Compound & Space group & System & Method & Remark & Result \\
\hline
monoclinic WMoO$_6$ (tungsten molybdenum oxide) & P2$_1$/m & - & rVV10 & - & calculated direct gap E$_g$,dir 2.224 eV \\
trigonal BaK$_2$S$_2$ (barium potassium sulfide) & P$\bar{3}$m1 & - & PBEsol & - & D$_{calc}$ 2.932 g/cm³; nearest-neighbor distance averaged over all atoms 3.075 Å; a-axis length 4.805 Å; unit-cell parameter c 7.919 Å; mean bond length between the K site and its 4 nearest neighbours 3.102 Å \\
rhombohedral CdHg$_4$Se$_5$ (cadmium mercury selenide) & R3m & - & PBEsol & - & formation enthalpy -0.27 eV/atom \\
orthorhombic MgCdSSe & Pmm2 & - & PBE & - & formation enthalpy -0.97 eV/atom \\
marcasite-type ruthenium diarsenide & - & - & MACE-MPA-0 (machine-learned potential) & - & frequency of the lowest Γ-point optical mode (negative values denote imaginary frequencies) 117.2 cm^-1 \\
Ti4VCrC4 & C2/m & -2.4% biaxial strain in the (001) plane & LDA & - & volume per atom 10.2 Å3/atom \\
monoclinic B$_6$AsSb$_5$ & Cm & - & PBEsol & - & volume per atom 17.2 Å3/atom \\
rhombohedral lithium scandium tetrafluoride (LiScF$_4$) & R$\bar{3}$m & +3% shear strain between [0001] and [1-100] & PBE & doubtful & electron effective mass m* 8.27 m_e \\
rhombohedral BiFeO3 & R3c & -3% biaxial strain in the (0001) plane & PBE & not the ground state & ε$_{zz}$ (z normal to the (0001) plane) 1.664 % \\
tetragonal RuNiTi$_2$ intermetallic & P4/mmm & at 6 GPa & revPBE & - & volume per atom 13.9 Å3/atom \\
hexagonal NbReS$_2$Se$_2$ & P$\bar{6}$m2 & -1% uniaxial strain along [1-100] & r2SCAN+D3(BJ) & - & calculated E$_g$ 0.00 eV \\
trigonal Mg$_3$SeTe$_2$ & P3m1 & - & LDA & - & harmonic average of the effective mass of holes over crystal directions 0.425 m_e; G$_{VRH}$ 13.39 GPa; aggregate Young's modulus Y (VRH) 36.29 GPa; stiffness matrix element C11 63.52 GPa; stiffness matrix element C12 32.80 GPa \\